CuAu II was studied in DFT-r2SCAN, where its interband ε2 (3 eV) equals 7.0 and its interband ε2 (5 eV) equals 4.8. MgRh4Ir in C2/m was studied in DFT-r2SCAN, where its interband ε2 (3 eV) equals 15 and its interband ε2 (5 eV) equals 5.0. Within DFT-r2SCAN, LaTiTaIr2 in I-4m2 is found to have an interband ε2 (0.5 eV) of 37, an interband ε2 (0.75 eV) of 29, an interband ε2 (1 eV) of 24, an interband ε2 (1.25 eV) of 22, an interband ε2 (1.5 eV) of 22 and an interband ε2 (2 eV) of 21. Zr6MnGe2 in P-62m was studied in DFT-r2SCAN, where its interband ε2 (3 eV) equals 14 and its interband ε2 (5 eV) equals 9.8. CaLa2Cu4Si4 in Immm was studied in DFT-r2SCAN, where its interband ε2 (3 eV) equals 11 and its interband ε2 (5 eV) equals 8.2. Within DFT-r2SCAN, BaZrPt in P4/nmm is found to have an interband ε2 (3 eV) of 11 and an interband ε2 (5 eV) of 7.6. Within DFT-r2SCAN, NbPd6Cu5 in Cmmm is found to have an interband ε2 (0.5 eV) of 45, an interband ε2 (0.75 eV) of 37, an interband ε2 (1 eV) of 36, an interband ε2 (1.25 eV) of 51, an interband ε2 (1.5 eV) of 42 and an interband ε2 (2 eV) of 34. Within DFT-r2SCAN, Li3Pt2As in I41/amd is found to have an interband ε2 (3 eV) of 12 and an interband ε2 (5 eV) of 5.5. Sr2CaSi6 in P6/mmm was studied in DFT-r2SCAN, where its interband ε2 (3 eV) equals 9.7 and its interband ε2 (5 eV) equals 9.0. Cu2Ag8In in C2/m was studied in DFT-r2SCAN, where its interband ε2 (3 eV) equals 5.4 and its interband ε2 (5 eV) equals 3.6. NbN in P-62m was studied in DFT-r2SCAN, where its interband ε2 (3 eV) equals 19 and its interband ε2 (5 eV) equals 9.5. Pt3GaB in R32 was studied in DFT-r2SCAN, where its interband ε2 (0.5 eV) equals 102, its interband ε2 (0.75 eV) equals 73, its interband ε2 (1 eV) equals 42, its interband ε2 (1.25 eV) equals 36, its interband ε2 (1.5 eV) equals 30 and its interband ε2 (2 eV) equals 23. W3Ir2N in P4132 was studied in DFT-r2SCAN, where its interband ε2 (0.5 eV) equals 100, its interband ε2 (0.75 eV) equals 55, its interband ε2 (1 eV) equals 51, its interband ε2 (1.25 eV) equals 50, its interband ε2 (1.5 eV) equals 38 and its interband ε2 (2 eV) equals 37. Within DFT-r2SCAN, ZrNb2Ga4 in I4/mmm is found to have an interband ε2 (3 eV) of 17 and an interband ε2 (5 eV) of 11. La2PdPt3As4 in P-4m2 was studied in DFT-r2SCAN, where its interband ε2 (3 eV) equals 12 and its interband ε2 (5 eV) equals 8.5. Within DFT-r2SCAN, SrScPt2Ga in I-4m2 is found to have an interband ε2 (3 eV) of 11 and an interband ε2 (5 eV) of 7.4. Ti2Co in Cmcm was studied in DFT-r2SCAN, where its interband ε2 (0.5 eV) equals 65, its interband ε2 (0.75 eV) equals 37, its interband ε2 (1 eV) equals 36, its interband ε2 (1.25 eV) equals 31, its interband ε2 (1.5 eV) equals 29 and its interband ε2 (2 eV) equals 22. Within DFT-r2SCAN, Y6Pd2Au in Immm is found to have an interband ε2 (3 eV) of 7.2 and an interband ε2 (5 eV) of 6.5. Within r²SCAN+rVV10, MnCrS4 in P2/m is found to have an interband ε2 (0.5 eV) of 24, an interband ε2 (0.75 eV) of 17, an interband ε2 (1 eV) of 13, an interband ε2 (1.25 eV) of 12, an interband ε2 (1.5 eV) of 8.8 and an interband ε2 (2 eV) of 8.9. TlCuTeSe3 in Cmcm was studied in r²SCAN+rVV10, where its interband ε2 (0.5 eV) equals 12, its interband ε2 (0.75 eV) equals 13, its interband ε2 (1 eV) equals 16, its interband ε2 (1.25 eV) equals 16, its interband ε2 (1.5 eV) equals 17 and its interband ε2 (2 eV) equals 23. Rh7Ir3 in C2/m was studied in DFT-r2SCAN, where its interband ε2 (3 eV) equals 16 and its interband ε2 (5 eV) equals 3.8. Mg2Tl in P-62m was studied in DFT-r2SCAN, where its interband ε2 (0.5 eV) equals 37, its interband ε2 (0.75 eV) equals 40, its interband ε2 (1 eV) equals 47, its interband ε2 (1.25 eV) equals 45, its interband ε2 (1.5 eV) equals 66 and its interband ε2 (2 eV) equals 37. Within DFT-r2SCAN, Zr2Ni2Zn in Immm is found to have an interband ε2 (0.5 eV) of 61, an interband ε2 (0.75 eV) of 49, an interband ε2 (1 eV) of 41, an interband ε2 (1.25 eV) of 34, an interband ε2 (1.5 eV) of 28 and an interband ε2 (2 eV) of 18. Within DFT-r2SCAN, Cu2AgGa2 in Cmmm is found to have an interband ε2 (3 eV) of 11 and an interband ε2 (5 eV) of 5.8. Within DFT-r2SCAN, Ba4Pt3Ga in Pmm2 is found to have an interband ε2 (3 eV) of 11 and an interband ε2 (5 eV) of 4.4. Ga4Al5 in Cmmm was studied in DFT-r2SCAN, where its interband ε2 (3 eV) equals 8.5 and its interband ε2 (5 eV) equals 1.6. PbSn2Se3 in P-3m1 was studied in r²SCAN+rVV10, where its interband ε2 (0.5 eV) equals 9.4, its interband ε2 (0.75 eV) equals 9.8, its interband ε2 (1 eV) equals 12, its interband ε2 (1.25 eV) equals 17, its interband ε2 (1.5 eV) equals 21 and its interband ε2 (2 eV) equals 37. cubic Laves phase lanthanum dialuminide in Fd-3m was studied in DFT-r2SCAN, where its interband ε2 (0.5 eV) equals 71, its interband ε2 (0.75 eV) equals 68, its interband ε2 (1 eV) equals 48, its interband ε2 (1.25 eV) equals 41, its interband ε2 (1.5 eV) equals 35 and its interband ε2 (2 eV) equals 24. PtSbS4 in C2/m was studied in r²SCAN+rVV10, where its interband ε2 (0.5 eV) equals 4.9, its interband ε2 (0.75 eV) equals 7.2, its interband ε2 (1 eV) equals 5.0, its interband ε2 (1.25 eV) equals 3.0, its interband ε2 (1.5 eV) equals 2.1 and its interband ε2 (2 eV) equals 4.7. Y6BiSb2Se3 in C2/m was studied in r²SCAN+rVV10, where its interband ε2 (3 eV) equals 9.6 and its interband ε2 (5 eV) equals 9.3. Zr9TiIn2 in P4/mmm was studied in DFT-r2SCAN, where its interband ε2 (3 eV) equals 14 and its interband ε2 (5 eV) equals 6.5. Within DFT-r2SCAN, LaRhCuGa2 in P4/nmm is found to have an interband ε2 (3 eV) of 9.0 and an interband ε2 (5 eV) of 7.0.